With HSE06, we obtain for a Si atom (bonded to 1 F at 1.64 Å and 4 O at 1.68 to 1.74 Å; bonded to the added F; 2.4 Å into the amorphous SiO2 from the interface at the Si face (0001) of 4H-SiC) at a regular C-C bond with added F (charge -1; 0.2 Å into the 4H-SiC from the interface at the Si face (0001) of 4H-SiC) in a stack of model 4 of SiO2 on polar 4H-SiC surfaces (remark: one small model of the interface; the passivant doesn't stay bonded at the defect) a ground-state IAO charge of Si of 1.81 e.
With r2SCAN+rVV10 with HSE06 band edges, we obtain for W incorporated on the Ge sublattice in triclinic Ge4SeS3 (#2) (ordered alloy, 2i site, 3 S neighbors at 2.44 Å on average, most favorable growth conditions for the defect, Δμ_W = -1.54 eV, Δμ_Ge = 0 eV relative to the elements) (remark: not checked against measurements) a defect formation energy at mid-gap of 3.35 eV.
With DD-PBE0 on HSE06 geometries, we obtain for a complex of Hf incorporated on the Al sublattice and Hf incorporated on the Al sublattice in alpha-Al2O3 (charge -1, spin 1/2, about Ci symmetry, nucleus: O with 3 Al at 1.83 to 1.97 Å and 1 Hf at 2.07 Å, 2.07 Å from the atom with the most spin, mean of 2 alike) an isotropic ¹⁷O hyperfine constant A_iso of -1.51 MHz, an electron–nuclear dipolar coupling constant T for ¹⁷O (A∥ = A_iso + 2T) of -3.12 MHz, a ¹⁷O quadrupole coupling constant of 2.66 MHz and a Voronoi spin population of the atom of 0.040 electrons.
Calculations on an O atom (in CH2O; bonded to C, and to Si of the surface) of reacted HCHO (inserted into a surface Si-Si bond) on Si(100)-(2×1) with one OH and one H coadsorbed on each dimer in a non-alternating arrangement along the row (0.85 nm⁻² coverage) with HSE06 ΔSCF on r2SCAN+rVV10 geometries (remark: the surface is metastable, as it has a lower form; other products may be lower) yield a BE(O 1s) relative to E_vac of the surface prior to adsorption (single-line experimental calibration) of 536.23 eV.
Calculations on a C atom (bonded to 2 H and 2 C; one of 2 alike) of intact adsorbed BuNH2 on dried amorphous SiO2 substrate with exposed, strained silicon sites and 1.4 × 10¹⁴ free OH groups per cm² (0.69 nm⁻² coverage) with PBEsol ΔSCF on r2SCAN+rVV10 geometries (remark: not checked against measurements; one small patch, and a learned potential made the glass; the surface is metastable, as it has a lower form) yield a core-level C 1s binding-energy shift (relative to C bonded to 2 H and 2 C in gaseous BuNH2, a mean over 2 such atoms) of 0.30 eV.
With r²SCAN, we obtain for C-doped AlAs (F-43m, 6.8×10²⁰ cm⁻³, 3.12% of As sites substituted) (neutral dopants in a periodic supercell, undoped r2SCAN lattice parameters, without SOC) (remark: not checked against measurements) a computed band gap of the pristine host of 1.807 eV.
Calculations on an O atom (bonded to 3 Ga; 2.81 Å from the defect) at an O vacancy (charge +2; the missing O was bonded to 3 Ga; nearest metals Ga at 1.8 Å, Ga at 2.0 Å, Ga at 2.3 Å, Ga at 2.5 Å and Ga at 3.2 Å) in amorphous In-Ga oxide (In:Ga = 1:5) with r²SCAN (remark: not checked against measurements; a learned potential made the glass; includes a lasting rearrangement of the glass; without the cell's charged background, about 0.2 eV higher per unit of positive charge; with the core hole its sign may differ) yield an O 1s binding energy shift without final-state effects, relative to the O average in the defect-free film of 0.60 eV and an initial-state ΔBE(O 1s) vs. the same atom without the defect of 0.41 eV.
Calculations on the electron-impact fragmentation of TiCl3(OAc) gas into the cation TiCl2(OAc)⁺ and the atomic anion Cl⁻ with CCSD(T)//ωB97X-D3(BJ) (remark: not checked against measurements; some of this molecule's thresholds have a large triples correction) yield a thermochemical reaction threshold ΔE(0 K) of 7.70 eV.
With RPBE, we obtain for cluster of 6 Mg atoms on Al(111) (unreacted with the surface) (remark: the same calculation in r2SCAN+rVV10 missed its lab check) an energy of the heaped or upright form relative to the flat-lying form of 0.17 eV.
With DD-RSH-CAM, we obtain for Mn at an interstitial site in α-Si3N4 (remark: a lower state may be missing; this method missed its lab check) a lowest stable defect charge state of -3 e.
With r2SCAN-D4//ωB97X-D3(BJ), we obtain for the gas-phase ligand exchange Mo((CH3)3CN)2Cl2 + SiH3N(CH3)2 → Mo((CH3)3CN)2(N(CH3)2)Cl + SiH3Cl (remark: not checked against measurements) a ΔH_rxn at 298 K of 2.4 kJ mol⁻¹.
With HISS, we obtain for a complex of the N self-interstitial and Fe incorporated on the Ga sublattice in wurtzite GaN (#186) (N↑ − N↓ equivalent to 3 μB at q = +1 and 4 μB at q = 0, higher-lying local minimum at q = +1) (remark: may be a broken-symmetry spin state; such values missed their lab check) a vertical emission energy for radiative electron capture at charge state +1 of 1.48 eV, a vertical photoionisation energy for electron release from charge state 0 of 2.83 eV, a photon energy of vertical emission on hole capture at charge 0, if radiative of 1.23 eV and a vertical optical ionization energy, hole to the valence band, initial charge state +1 of 2.58 eV.
Calculations on a metal-ferroelectric-metal stack of (001)-oriented P4mm KNbO3 and Ag(001) electrodes at zero bias (17 cation planes thick, ending in NbO2, fcc Ag strained to fit the film, started as one domain, polarity named as it started, planes counted from the interface that the polarization points away from) with r2SCAN+rVV10 (remark: not checked against measurements; the film split into two opposed domains, so its polarization and field are only means) yield a local cation–anion polar displacement normal to the interface at cation plane 7 of 0.12 angstrom, a local cation–anion polar displacement normal to the interface at cation plane 8 of 0.06 angstrom, a local cation–anion polar displacement normal to the interface at cation plane 9 of 0.05 angstrom, a local cation–anion polar displacement normal to the interface at cation plane 10 of 0.01 angstrom, a local cation–anion polar displacement normal to the interface at cation plane 11 of -0.04 angstrom and a local cation–anion polar displacement normal to the interface at cation plane 12 of -0.05 angstrom.
Calculations on a surface Al atom (bonded to 3 N, and to N of the adsorbate; 1.8 Å below the adsorbate-free surface's top heavy atom) beside intact adsorbed NH3 on (0001)-oriented AlN with three-quarters of a monolayer of fluorine atoms, referenced to the topmost aluminum layer (1.00 nm⁻² coverage) with r2SCAN on r2SCAN+rVV10 geometries (remark: the slab has an unscreened polarization field; a bond of the surface opens) yield a Bader charge on Al in the ground state of 2.41 e and a Bader charge on Al in the core-hole state, including the charge of the hole of 2.70 e.
Calculations on an F atom (in F2N; bonded to N; F-N 1.39 Å) of reacted NF3 (split into F2N (on N) and F (on Hf)) on aminated monoclinic HfO2(001) slab with 3.8 NH2 and 3.8 OH per nm², both in bridge sites (0.95 nm⁻² coverage) with r2SCAN+rVV10 (remark: the surface is metastable, as it has a lower form; other products may be lower) yield a perpendicular height above the outermost heavy atom of the adsorbate-free substrate of 1.8 angstrom.
With LAK on r2SCAN geometries, we obtain for an O atom (bonded to 1 Ga and 3 Zn; to 1 Ga and 2 Zn without the defect; 3.01 Å from the defect) at an O vacancy holding one H (charge -1; as H on metal; the missing O was bonded to 1 Ga and 2 Zn; nearest metals Ga at 1.5 Å, Zn at 1.5 Å, Zn at 1.9 Å, Zn at 3.1 Å and Zn at 3.2 Å) in amorphous Ga-Zn mixed oxide with a molar Ga-to-Zn ratio of 1:5 (remark: such values missed their lab check; a learned potential made the glass; it may ionize in a larger cell; metals trap two of the electrons, and in HSE06 such forms are almost never as stable as charge +1) a nuclear quadrupole coupling constant C_Q of ¹⁷O of 2.37 MHz.
With PBE0-D3(BJ)/SMD//B3LYP-D4 with no outer waters and a literature proton hydration energy, we obtain for the aqueous equilibrium [Pb(SO4)(H2O)3] ⇌ [Pb(SO4)(OH)(H2O)]⁻ + H2O + H⁺ (ligand, in any protonation state: sulfate) (remark: the same calculation in ωB97M-V/SMD missed its lab check; the method's mean absolute error on like measurements is 4.1 log units) an acid dissociation constant (pKa) at 25 °C of 9.6.
With optB88-vdW//rev-vdW-DF2, we obtain for the reaction Ru(Me-amd)2(CO)2* → Ru(Me-amd)(CO)2* + Me-amd* on Ru(10-15) precovered with 5.9 Al per nm² (1.69 nm² cell, Me-amd: N,N'-dimethylacetamidinate) (remark: the same calculation in rev-vdW-DF2 missed its lab check on clean surfaces' barriers; DFT didn't follow the whole path) a transition-state energy relative to the adsorbed reactant of 0.04 eV and a transition-state energy referenced to the vapour-phase reactant of -4.21 eV.
Calculations on the elementary step WCl5* → WCl4* + Cl* on the Si termination of tetragonal WSi2(112) at 18.5 nm⁻² W precoverage (A = 1.24 nm²) with harmonic transition-state theory on rev-vdW-DF2 (remark: this method missed its lab check on clean surfaces' barriers; an adsorbed state may be short-lived; it may split as it lands; the layer is metastable; the saddle is mainly another motion than the bond's breaking; may be too fast, as any rise to the separated fragments isn't counted; further bonds break past the saddle) yield a decadic logarithm of the forward rate coefficient in s⁻¹ at 200 °C of 11.6, a decadic logarithm of the forward rate coefficient in s⁻¹ at 300 °C of 11.8 and a decadic logarithm of the forward rate coefficient in s⁻¹ at 400 °C of 12.0.
Calculations on the N adatom on the mixed Si/Ti-terminated TiSi(210) surface (axes b < c < a, the most weakly bound atom of an adsorbed layer of 10.3 N atoms/nm² (10 per cell), with the others left on the surface, most stable site) with rev-vdW-DF2 (remark: the layer reconstructs the surface, and other reconstructions may be lower; metastable, as a structure with one of the layer's atoms under the surface lies lower) yield a max. host atom displacement (combined effect of all N in the cell) of 2.09 angstrom and a substrate deformation energy per supercell caused by all its N atoms of 8.96 eV.
With harmonic transition-state theory on rev-vdW-DF2, we obtain for CF2O* dissociation to CF2* + O* at the (100) surface of iridium (remark: this method missed its lab check on barriers) a decadic logarithm of the forward rate coefficient in s⁻¹ at 200 °C of 7.2, a decadic logarithm of the forward rate coefficient in s⁻¹ at 300 °C of 8.1, a decadic logarithm of the forward rate coefficient in s⁻¹ at 400 °C of 8.8, a base-10 logarithm of the per-site reverse rate constant in s⁻¹ at 300 °C and unit coverages of 5.7 and a log10 of the probability of reaction per surface impingement from the gas at 300 °C of -3.3.
With HSE06 on r2SCAN geometries, we obtain for an In atom (bonded to 4 O; to 5 O without the defect; 2.10 Å from the defect) at an O vacancy with one H 2.3 Å away (charge +1; as H on metal; the missing O was bonded to 1 In, 1 Ga and 1 Zn; the metals nearest to the vacant site are In at 2.1 Å, Zn at 2.4 Å, Ga at 3.3 Å, In at 3.5 Å and Zn at 3.7 Å) in low-density a-InGaZnO4 (ρ = 5.24 g/cm³) (remark: such values missed their lab check, which had only other elements; a learned potential made the glass; includes a lasting rearrangement of the glass) a quadrupole coupling constant C_Q of ¹¹⁵In of -274 MHz.
With ωB97M-V//ωB97X-D3(BJ), we obtain for gaseous Se(NEt2)(OH) (name: (diethylamido)(hydroxo)selenium) a Se 4p component of the MO hosting the attached electron after geometry relaxation of the anion of 52 %, a N 2p component of the MO hosting the attached electron after geometry relaxation of the anion of 20 %, an O 2p component of the MO hosting the attached electron after geometry relaxation of the anion of 17 %, a H 1s component of the MO hosting the attached electron after geometry relaxation of the anion of 4 % and an RMS orbital radius of the additional electron in the relaxed negative ion of 1.9 angstrom.
Calculations on the reaction CH3* → CH2* + H* on Si-terminated TaSi2(10-12) precovered with 7.9 CH3 per nm² (1.53 nm² cell) with harmonic transition-state theory on optB88-vdW//rev-vdW-DF2 (remark: the same calculation in rev-vdW-DF2 missed its lab check on clean surfaces' barriers; the surface itself rearranges; the layer rearranges into a higher form than its reference, and a lower one may exist; the layer has a lower arrangement that the search missed) yield a decadic logarithm of the forward rate coefficient in s⁻¹ at 200 °C of 7.3, a decadic logarithm of the forward rate coefficient in s⁻¹ at 300 °C of 8.2 and a decadic logarithm of the forward rate coefficient in s⁻¹ at 400 °C of 8.9.